[r2SCAN+D3(BJ)] SnZrNb2S8 (space group #156): density of states within about 0.4 eV of the Fermi energy = 0.344 states/eV per atom
[HSE] ilmenite NiTiO3 (space group #148), Hf substituting for Ti (HfTi), 1/8 substitution (remark: not the ground state): substitutional energy = -0.5 eV
[HSE] PtPd8 (space group I4/mmm), (001) surface, 3.9 Å film (remark: doubtful: it includes the strain energy of another functional's geometry): surface energy = 1.5 J/m²
[r²SCAN] Ta2Nb2Ru (space group #139), Hf substituting for Ta (HfTa), 1/10 substitution: substitutional energy = -0.2 eV
[r2SCAN+rVV10] MnVSe3 (space group Pm), neutral Se vacancy (next to 3 V), 30-atom cell: average outward movement of the atoms coordinating the defect site = 0.332 Å, largest displacement magnitude among host-lattice atoms = 0.379 Å
[r²SCAN] Ba3MgTaNbO9 (space group P3m1), neutral Nb interstitial, 30-atom cell: largest displacement magnitude among host-lattice atoms = 0.670 Å
[HSE] PrSF (space group #129), (100) face, d_slab = 5.8 Å: ionization potential (IP) = 5.8 eV
[r²SCAN] beta-MoGe2 (space group #139), Mn substituting for Ge (MnGe), 1/18 substitution: density of states within about 0.4 eV of the Fermi energy = 0.283 states/eV per atom, spin polarization near E_F = 26.13 %, total spin moment m_s of the cell = 3.606 μB, maximum local spin moment = 3.958 μB
[SOGGA] Be7FeCu8 (space group Cmmm), middle pair: density of states within about 0.4 eV of the Fermi energy = 0.391 states/eV per atom, spin polarization near E_F = -34.40 %, total spin moment m_s of the cell = 4.103 μB, maximum local spin moment = 2.175 μB
[r²SCAN] FePtAu4 (space group #12): mass density = 17.45 g/cc, mean distance to the closest neighbouring atom = 2.772 Å, lattice parameter along the a axis = 12.43 Å, b lattice parameter = 2.913 Å, cell length c = 5.608 Å, β angle of the conventional unit cell = 103.1 °
[GGA-PBEsol] Cd2Zn4S3Se3 (space group #6), neutral vacancy on the Cd sublattice (VCd) (site 2 of 2), 24-atom cell, chemical potentials of the pure elements: ΔE_f = 3.2 eV
[BLYP] γ-Nb5Si3: density of states within about 0.4 eV of the Fermi energy = 0.727 states/eV per atom
[PET-OMat-S (machine-learned potential)] Sr3YZn4 (space group #123), neutral vacancy on the Zn sublattice (VZn) (8-fold site), 32-atom cell, chemical potentials of the pure elements: ΔE_f = 0.6 eV
[r²SCAN] Cu2RhSe4 (space group #10): lattice parameter along the a axis = 5.993 Å, b lattice parameter = 3.836 Å, cell length c = 6.375 Å, mass density = 6.758 g/cc, mean distance to the closest neighbouring atom = 2.386 Å, β angle of the conventional unit cell = 113.8 °
[BEEF-vdW] BaSi2 (space group #212), Sr substituting for Ba (SrBa), 1/16 substitution (remark: doubtful: it includes the strain energy of another functional's geometry): substitutional energy = 0.1 eV
[r²SCAN] Co6AgCu (space group #12), Fe substituting for Co (FeCo) (next to 2 Ag, 8 Co and 2 Cu), 1/24 substitution (remark: doubtful: it includes the strain energy of another functional's geometry): substitutional energy = -0.2 eV